DFT results

## AgMnO2 (P2/c)
r²SCAN results
remark: doubtful
highest Γ-point phonon frequency of the simulation cell: 653.9 cm^-1

## barium arsenide (P3̄m1)
PBEsol results
highest Γ-point phonon frequency of the simulation cell: 134.0 cm^-1

## CsRbAu2O4 (Amm2)
r²SCAN results
highest Γ-point phonon frequency of the simulation cell: 604.3 cm^-1
excess enthalpy over a mechanical mixture of Cmcm RbAuO₂ and Cmcm CsAuO₂: 7.084 meV atom⁻¹

## GaInS₃ (Cmc2₁)
r²SCAN+D3(BJ) results
highest Γ-point phonon frequency of the simulation cell: 393.7 cm^-1

## ordered In₀.₅Ga₀.₅As (Cmmm)
PET-OMAD-S (machine-learned potential) results
highest Γ-point phonon frequency of the simulation cell: 255.0 cm^-1
excess enthalpy over a mechanical mixture of P42/mnm InAs and P42/mnm GaAs: 10.01 meV atom⁻¹

## BiSb₃Te₆ (Cm)
PET-OMAD-S+D3(BJ) (machine-learned potential) results
highest Γ-point phonon frequency of the simulation cell: 167.6 cm^-1
excess enthalpy over a mechanical mixture of R3m Bi₂Te₃ and R3m Sb₂Te₃: 0.051 meV atom⁻¹

## CdMg₅Te₆ (P31m)
r²SCAN results
highest Γ-point phonon frequency of the simulation cell: 261.6 cm^-1

## FeO₆V₃ (R3)
r²SCAN results
remark: doubtful: the result may have an error that comes from the set-up or the analysis
highest Γ-point phonon frequency of the simulation cell: 546.5 cm^-1

## Fr2NbSeI3Cl2 (Cm)
PET-MAD-S 1.6 (machine-learned potential) results
highest Γ-point phonon frequency of the simulation cell: 344.7 cm^-1
excess enthalpy over a mechanical mixture of I4mm Fr₂NbSeCl₅ and I4mm Fr₂NbSeI₅: 17.20 meV atom⁻¹

## Pb₂Rh (Fm3̄m)
MACE-MPA-0 (machine-learned potential) results
highest Γ-point phonon frequency of the simulation cell: 117.4 cm^-1

## magnesium hafnate (R3̄)
r²SCAN results
highest Γ-point phonon frequency of the simulation cell: 674.8 cm^-1

## MnNaSb (P4/nmm), -1.5% uniaxial strain along [100], other dimensions held
MACE-MPA-0 (machine-learned potential) results
highest Γ-point phonon frequency of the simulation cell: 184.8 cm^-1
ΔE vs. the undeformed cell: 0.955 meV atom⁻¹
longitudinal stress in uniaxial tension (+) or compression (−): -0.781 GPa

## CuAgAl2O4 (I-4)
r²SCAN results
highest Γ-point phonon frequency of the simulation cell: 808.3 cm^-1

## SiGeN2O (P1)
r²SCAN results
highest Γ-point phonon frequency of the simulation cell: 963.3 cm^-1
excess enthalpy over a mechanical mixture of Cc Ge₂N₂O and Cc Si₂N₂O: -0.167 meV atom⁻¹

## AgAsK₂ (Cmcm)
PBEsol results
highest Γ-point phonon frequency of the simulation cell: 228.3 cm^-1

## cesium astatide (Pm3̄m)
r²SCAN results
highest Γ-point phonon frequency of the simulation cell: 56.78 cm^-1